Simulation summary

Calculations on P bound to the Si vacancy in cobalt disilicide [Fm-3m, no. 225] with r²SCAN+rVV10 on rescaled r²SCAN geometries (remark: not checked against measurements) yield a log₁₀ cv for 50% P trapping at 100 °C (cv in vacancies per host atom) of -48.1, a log₁₀ cv for 50% P trapping at 400 °C (cv in vacancies per host atom) of -26.5 and a log₁₀ cv for 50% P trapping at 800 °C (cv in vacancies per host atom) of -16.5.
With r²SCAN+rVV10 on rescaled r²SCAN geometries, we obtain for P trapped at a vacancy of Al in OsAl [Pm-3m] (remark: not checked against measurements; the lone vacancy reconstructs, with one Os atom moved from its own site to a site of Al) a log₁₀ cv for 50% P trapping at 100 °C (cv in vacancies per host atom) of -90.8, a log₁₀ cv for 50% P trapping at 400 °C (cv in vacancies per host atom) of -50.2 and a log₁₀ cv for 50% P trapping at 800 °C (cv in vacancies per host atom) of -31.4.
Calculations on P bound to the Ti vacancy in titanium monocarbide [Fm-3m, no. 225] with PBEsol on rescaled r²SCAN geometries (remark: not checked against measurements; the lowest interstitial has a host atom off its site, which may take a high barrier to reach; in the undisturbed crystal it would dissolve less, bind to vacancies more strongly and perhaps move faster; the lone vacancy reconstructs, with host C displaced off the lattice sites) yield a log₁₀ cv for 50% P trapping at 100 °C (cv in vacancies per host atom) of -66.0, a log₁₀ cv for 50% P trapping at 400 °C (cv in vacancies per host atom) of -36.3 and a log₁₀ cv for 50% P trapping at 800 °C (cv in vacancies per host atom) of -22.5.